Calculations on CsTaW8Se6S12 (P63/mmc) with r2SCAN+rVV10 yield a Wulff-averaged surface energy of 0.30 J m⁻², a Wulff area fraction of the main facet family of 73 %, a flatness of the equilibrium crystal shape of 7.75, a Wulff shape elongation of 1 and an E_f of a 5 nm nanoparticle of -0.775 eV per atom. Calculations on GeSe (Pnma) with r2SCAN+rVV10 yield a Wulff-averaged surface energy of 0.38 J m⁻², a Wulff area fraction of the main facet family of 27 %, a flatness of the equilibrium crystal shape of 1.22, a Wulff shape elongation of 1.12, a sphericity Ψ of the equilibrium particle shape of 0.90 and an E_f of a 5 nm nanoparticle of -0.162 eV per atom. Calculations on Al₂SnS₄ (I4) with r2SCAN+rVV10 yield a Wulff-averaged surface energy of 0.38 J m⁻² and a flatness of the equilibrium crystal shape of 1. With DFT (r2SCAN), we obtain for Ni₇Pd₂ (Immm) a Wulff-averaged surface energy of 1.80 J m⁻², a flatness of the equilibrium crystal shape of 1.03, a Wulff shape elongation of 1.07, a sphericity Ψ of the equilibrium particle shape of 0.91 and an E_f of a 5 nm nanoparticle of 0.211 eV per atom. With r2SCAN+rVV10, we obtain for wurtzite CdSe (P6₃mc) a Wulff-averaged surface energy of 0.51 J m⁻² and a flatness of the equilibrium crystal shape of 1. Calculations on CsNaLiSb (P-3m1) with r2SCAN+rVV10 yield a Wulff-averaged surface energy of 0.17 J m⁻², a Wulff area fraction of the main facet family of 61 %, a flatness of the equilibrium crystal shape of 3.21, a Wulff shape elongation of 1 and an E_f of a 5 nm nanoparticle of -0.532 eV per atom. Calculations on WSi₂P₄ (P6₃/mmc) with r2SCAN+rVV10 yield a Wulff-averaged surface energy of 0.40 J m⁻², a Wulff area fraction of the main facet family of 83 %, a flatness of the equilibrium crystal shape of 8.91, a Wulff shape elongation of 1 and a sphericity Ψ of the equilibrium particle shape of 0.47. With DFT (r2SCAN), we obtain for Mg4Re25 (I-43m) (face: (1 0 0)) a Wulff-averaged surface energy of 3.00 J m⁻², a Wulff area fraction of the main facet family of 38 %, a flatness of the equilibrium crystal shape of 1, a Wulff shape elongation of 1, a sphericity Ψ of the equilibrium particle shape of 0.96 and an E_f of a 5 nm nanoparticle of 0.339 eV per atom. Calculations on KHf₄Cu₂Si₄P₂Se₂F (I4/mmm) with r2SCAN+rVV10 yield a Wulff-averaged surface energy of 0.34 J m⁻², a Wulff area fraction of the main facet family of 83 %, a flatness of the equilibrium crystal shape of 10.28, a Wulff shape elongation of 1 and a sphericity Ψ of the equilibrium particle shape of 0.44. With DFT (r2SCAN), we obtain for TaW₁₀Mo₃As (P4/nmm) a Wulff-averaged surface energy of 0.63 J m⁻², a Wulff area fraction of the main facet family of 86 %, a flatness of the equilibrium crystal shape of 12.02, a Wulff shape elongation of 1 and a sphericity Ψ of the equilibrium particle shape of 0.40. With DFT (r2SCAN), we obtain for CaRuSi (P4/nmm) a Wulff-averaged surface energy of 0.86 J m⁻², a Wulff area fraction of the main facet family of 62 %, a flatness of the equilibrium crystal shape of 3.19, a Wulff shape elongation of 1, a sphericity Ψ of the equilibrium particle shape of 0.72 and an E_f of a 5 nm nanoparticle of -0.542 eV per atom. Calculations on Pb₃Y₄O₁₂ (P1̄) with DFT (r2SCAN) yield a Wulff-averaged surface energy of 0.95 J m⁻², a Wulff area fraction of the main facet family of 27 %, a flatness of the equilibrium crystal shape of 1.04, a Wulff shape elongation of 1.11, a sphericity Ψ of the equilibrium particle shape of 0.88 and an E_f of a 5 nm nanoparticle of -2.429 eV per atom. With r2SCAN+rVV10, we obtain for CsLaTe₂ (C2/m) a Wulff-averaged surface energy of 0.32 J m⁻², a Wulff area fraction of the main facet family of 43 %, a flatness of the equilibrium crystal shape of 1.21, a Wulff shape elongation of 1.39, a sphericity Ψ of the equilibrium particle shape of 0.81 and an E_f of a 5 nm nanoparticle of -1.587 eV per atom. With DFT (r2SCAN), we obtain for CsTb₃Ni₂Cu₆Si₆As₂ (P4̄m2) a Wulff-averaged surface energy of 0.66 J m⁻², a Wulff area fraction of the main facet family of 64 %, a flatness of the equilibrium crystal shape of 3.67, a Wulff shape elongation of 1, a sphericity Ψ of the equilibrium particle shape of 0.71 and an E_f of a 5 nm nanoparticle of -0.486 eV per atom. Calculations on WO3 (P6/m) with r2SCAN+U yield a Wulff-averaged surface energy of 0.54 J m⁻², a Wulff area fraction of the main facet family of 76 %, a flatness of the equilibrium crystal shape of 1, a Wulff shape elongation of 2.1, a sphericity Ψ of the equilibrium particle shape of 0.85 and an E_f of a 5 nm nanoparticle of -2.121 eV per atom. With DFT (r2SCAN), we obtain for RbV₃O₈ (P2₁/m) a Wulff-averaged surface energy of 0.30 J m⁻², a Wulff area fraction of the main facet family of 34 %, a flatness of the equilibrium crystal shape of 1.94, a Wulff shape elongation of 1.03, a sphericity Ψ of the equilibrium particle shape of 0.86 and an E_f of a 5 nm nanoparticle of -2.493 eV per atom. With r2SCAN+rVV10, we obtain for PdO₂ (Pnma) a Wulff-averaged surface energy of 1.16 J m⁻², a Wulff area fraction of the main facet family of 61 %, a flatness of the equilibrium crystal shape of 2.94, a Wulff shape elongation of 1.16, a sphericity Ψ of the equilibrium particle shape of 0.74 and an E_f of a 5 nm nanoparticle of -0.351 eV per atom. With r2SCAN+rVV10, we obtain for ThOTe (P4/nmm) a Wulff-averaged surface energy of 0.58 J m⁻², a Wulff area fraction of the main facet family of 62 %, a flatness of the equilibrium crystal shape of 3.52, a Wulff shape elongation of 1, a sphericity Ψ of the equilibrium particle shape of 0.72 and an E_f of a 5 nm nanoparticle of -2.803 eV per atom. With DFT (r2SCAN), we obtain for NaTi₃N₄ (R3̄m) a Wulff-averaged surface energy of 1.15 J m⁻², a flatness of the equilibrium crystal shape of 1.19, a Wulff shape elongation of 1, a sphericity Ψ of the equilibrium particle shape of 0.84 and an E_f of a 5 nm nanoparticle of -1.494 eV per atom. Calculations on KYZrO4 (P-421m) with DFT-PBEsol yield a Wulff-averaged surface energy of 0.54 J m⁻², a Wulff area fraction of the main facet family of 63 %, a flatness of the equilibrium crystal shape of 3.38, a Wulff shape elongation of 1, a sphericity Ψ of the equilibrium particle shape of 0.72 and an E_f of a 5 nm nanoparticle of -3.058 eV per atom. Calculations on HfTiN2 (R-3m) with DFT (r2SCAN) yield a Wulff-averaged surface energy of 1.56 J m⁻², a Wulff area fraction of the main facet family of 100 %, a flatness of the equilibrium crystal shape of 1.01, a Wulff shape elongation of 1, a sphericity Ψ of the equilibrium particle shape of 0.81 and an E_f of a 5 nm nanoparticle of -1.736 eV per atom. Calculations on KSi₃P₂ (C2/m) with r2SCAN+rVV10 yield a Wulff-averaged surface energy of 0.67 J m⁻², a Wulff area fraction of the main facet family of 50 %, a flatness of the equilibrium crystal shape of 2.08, a Wulff shape elongation of 1.16, a sphericity Ψ of the equilibrium particle shape of 0.81 and an E_f of a 5 nm nanoparticle of -0.207 eV per atom. Calculations on Sr₅Pt₄Sb₄Cl₂ (R3̄m) with r2SCAN+rVV10 yield a Wulff-averaged surface energy of 0.36 J m⁻², a Wulff area fraction of the main facet family of 73 %, a flatness of the equilibrium crystal shape of 4.86, a Wulff shape elongation of 1, a sphericity Ψ of the equilibrium particle shape of 0.61 and an E_f of a 5 nm nanoparticle of -1.278 eV per atom. Calculations on Bi12CdO20 (I23) with DFT (r2SCAN) yield a Wulff-averaged surface energy of 0.34 J m⁻², a flatness of the equilibrium crystal shape of 1, a Wulff shape elongation of 1, a sphericity Ψ of the equilibrium particle shape of 0.96 and an E_f of a 5 nm nanoparticle of -1.154 eV per atom. Calculations on SrPdC4 (P6/mmm) with DFT (r2SCAN) yield a Wulff-averaged surface energy of 0.58 J m⁻², a Wulff area fraction of the main facet family of 67 %, a flatness of the equilibrium crystal shape of 6.6, a Wulff shape elongation of 1, a sphericity Ψ of the equilibrium particle shape of 0.56 and an E_f of a 5 nm nanoparticle of -0.064 eV per atom. With DFT (r2SCAN), we obtain for WSi₂ (C2/m) a Wulff-averaged surface energy of 2.02 J m⁻², a Wulff area fraction of the main facet family of 23 %, a flatness of the equilibrium crystal shape of 1.13, a Wulff shape elongation of 1.03, a sphericity Ψ of the equilibrium particle shape of 0.92 and an E_f of a 5 nm nanoparticle of 0.032 eV per atom. Calculations on CsLiTe (P4/nmm) with r2SCAN+rVV10 yield a Wulff-averaged surface energy of 0.27 J m⁻², a Wulff area fraction of the main facet family of 42 %, a flatness of the equilibrium crystal shape of 1.83, a Wulff shape elongation of 1, a sphericity Ψ of the equilibrium particle shape of 0.87 and an E_f of a 5 nm nanoparticle of -1.190 eV per atom. Calculations on Ti4Hg2AlN2 (R3m) with DFT (r2SCAN) yield a Wulff-averaged surface energy of 1.18 J m⁻², a Wulff area fraction of the main facet family of 45 %, a flatness of the equilibrium crystal shape of 1.6, a Wulff shape elongation of 1, a sphericity Ψ of the equilibrium particle shape of 0.83 and an E_f of a 5 nm nanoparticle of -0.900 eV per atom. Calculations on SnAs3 (R-3m) with DFT (r2SCAN) yield a Wulff-averaged surface energy of 0.33 J m⁻², a Wulff area fraction of the main facet family of 44 %, a flatness of the equilibrium crystal shape of 2.24, a Wulff shape elongation of 1 and an E_f of a 5 nm nanoparticle of 0.035 eV per atom. Calculations on CrB-type ThIr with DFT (r2SCAN) yield a Wulff-averaged surface energy of 1.26 J m⁻², a Wulff area fraction of the main facet family of 52 %, a flatness of the equilibrium crystal shape of 1.08, a Wulff shape elongation of 1.05, a sphericity Ψ of the equilibrium particle shape of 0.90 and an E_f of a 5 nm nanoparticle of -0.843 eV per atom. Calculations on Cs2TlBiSe3 (P213) with r2SCAN+rVV10 yield a Wulff-averaged surface energy of 0.28 J m⁻², a Wulff area fraction of the main facet family of 49 %, a flatness of the equilibrium crystal shape of 1, a Wulff shape elongation of 1, a sphericity Ψ of the equilibrium particle shape of 0.94 and an E_f of a 5 nm nanoparticle of -0.831 eV per atom. Calculations on CsAlTe2 (I4/mcm) with r2SCAN+rVV10 yield a Wulff-averaged surface energy of 0.29 J m⁻², a Wulff area fraction of the main facet family of 34 %, a flatness of the equilibrium crystal shape of 1, a Wulff shape elongation of 1.5, a sphericity Ψ of the equilibrium particle shape of 0.93 and an E_f of a 5 nm nanoparticle of -0.895 eV per atom.